{"compound": "Ge9SiSn2", "space_group": "No. 8", "system": "-0.75% uniaxial strain along [001]", "method": "PBE+D3(BJ)", "average DOS within approximately ±0.4 eV of the Fermi level [states/eV per atom]": 0.046}
{"compound": "N6Nb4VZr", "space_group": "No. 156", "system": "on the lattice of RuNb4VN6", "method": "GGA-PBEsol", "average DOS within approximately ±0.4 eV of the Fermi level [states/eV per atom]": 0.524}
{"compound": "CrN3Sr3", "space_group": "No. 176", "system": "+3% uniaxial strain along [0001]", "method": "GGA-PBE", "average DOS within approximately ±0.4 eV of the Fermi level [states/eV per atom]": 0.285, "strain energy per atom [meV per atom]": 4.287, "tension-positive uniaxial stress [GPa]": 2.307}
{"compound": "P4Ta", "space_group": "No. 123", "method": "GGA-PBEsol", "average DOS within approximately ±0.4 eV of the Fermi level [states/eV per atom]": 0.352, "Γ-point frequency of the computational cell's topmost phonon branch [1/cm]": 455.1}
{"compound": "C5Ge2Si5", "space_group": "No. 8", "system": "at 16 GPa", "method": "DFT-LDA", "average DOS within approximately ±0.4 eV of the Fermi level [states/eV per atom]": 0.250}
{"compound": "orthorhombic silver(II) fluoride", "system": "-3% uniaxial strain along [100], other dimensions held", "method": "LAK", "average DOS within approximately ±0.4 eV of the Fermi level [states/eV per atom]": 0.537}
{"compound": "HfZrRe2Si2", "space_group": "P-62m", "method": "revTPSS", "average DOS within approximately ±0.4 eV of the Fermi level [states/eV per atom]": 0.258}
{"compound": "Al2B4N5P", "space_group": "No. 8", "method": "DFT-LDA", "average DOS within approximately ±0.4 eV of the Fermi level [states/eV per atom]": 0.088}